FeCo₃Ir (C2/m, no. 12)
functional: r2SCAN meta-GGA
mean Bader basin volume (Fe): 10.4 Å³
mean Bader basin volume (Co): 10.7 Å³
mean Bader basin volume (Ir): 17.4 Å³

AgBS2O8 (P4/ncc)
functional: r2SCAN meta-GGA
mean Bader basin volume (Ag): 19.1 Å³
mean Bader basin volume (B): 1.1 Å³
mean Bader basin volume (S): 3.6 Å³
mean Bader basin volume (O): 13.8 Å³

SrCu₂Se₂ (Pnma, no. 62)
functional: r2SCAN meta-GGA
mean Bader basin volume (Sr): 18.8 Å³
mean Bader basin volume (Cu): 14.2 Å³
mean Bader basin volume (Se): 27.4 Å³

Rb2Al2As2O7 (P-3m1)
functional: r2SCAN meta-GGA
mean Bader basin volume (Rb): 24.4 Å³
mean Bader basin volume (Al): 3.6 Å³
mean Bader basin volume (As): 21.2 Å³
mean Bader basin volume (O): 17.7 Å³

cubic antiperovskite Ni₃ZnN
functional: r2SCAN meta-GGA
mean Bader basin volume (Ni): 10.6 Å³
mean Bader basin volume (Zn): 12.3 Å³
mean Bader basin volume (N): 7.6 Å³

Rb4Zn7As7 (Cmcm)
functional: r²SCAN+rVV10
mean Bader basin volume (Rb): 28.0 Å³
mean Bader basin volume (Zn): 14.9 Å³
mean Bader basin volume (As): 31.9 Å³

C21H17N (P-1)
functional: r²SCAN+rVV10
mean Bader basin volume (C): 10.6 Å³
mean Bader basin volume (H): 7.0 Å³
mean Bader basin volume (N): 16.1 Å³

CaBr2·6H2O (P321)
functional: r²SCAN+rVV10
mean Bader basin volume (Ca): 11.8 Å³
mean Bader basin volume (O): 17.0 Å³
mean Bader basin volume (H): 2.2 Å³
mean Bader basin volume (Br): 38.2 Å³

Sc₄Mg₃Hf (P4/mmm, no. 123)
functional: r2SCAN meta-GGA
mean Bader basin volume (Sc): 17.8 Å³
mean Bader basin volume (Mg): 26.9 Å³
mean Bader basin volume (Hf): 35.4 Å³

Ta2TeSe2 (C2/m)
functional: r²SCAN+rVV10
mean Bader basin volume (Ta): 15.2 Å³
mean Bader basin volume (Te): 31.3 Å³
mean Bader basin volume (Se): 27.6 Å³

Ca2RhPd3Sb4 (P-4m2)
functional: r2SCAN meta-GGA
mean Bader basin volume (Ca): 15.2 Å³
mean Bader basin volume (Rh): 22.3 Å³
mean Bader basin volume (Pd): 22.8 Å³
mean Bader basin volume (Sb): 25.7 Å³

C₁₇H₁₄CuN₃S (P1̄, no. 2)
functional: r²SCAN+rVV10
mean Bader basin volume (N): 16.0 Å³
mean Bader basin volume (H): 6.2 Å³
mean Bader basin volume (Cu): 13.2 Å³
mean Bader basin volume (C): 10.3 Å³
mean Bader basin volume (S): 25.2 Å³

Rh₃Sn (P6₃/mmc, no. 194)
functional: r2SCAN meta-GGA
mean Bader basin volume (Rh): 15.4 Å³
mean Bader basin volume (Sn): 14.3 Å³

ScPtP (P6̄2m, no. 189)
functional: r2SCAN meta-GGA
mean Bader basin volume (Sc): 10.1 Å³
mean Bader basin volume (Pt): 20.3 Å³
mean Bader basin volume (P): 17.3 Å³

BaHgSiSe4 (Ama2)
functional: r²SCAN+rVV10
mean Bader basin volume (Ba): 27.8 Å³
mean Bader basin volume (Hg): 26.0 Å³
mean Bader basin volume (Si): 8.2 Å³
mean Bader basin volume (Se): 35.1 Å³

AuPbSb (P6₃mc, no. 186)
functional: r²SCAN+rVV10
mean Bader basin volume (Au): 26.0 Å³
mean Bader basin volume (Pb): 26.9 Å³
mean Bader basin volume (Sb): 27.8 Å³